| formula | space group | functional | formation energy per atom [eV atom⁻¹] |
|---|---|---|---|
| Zr6TiGeO16 | C2 | MACE-MPA-0 (machine-learned potential) | -3.26 |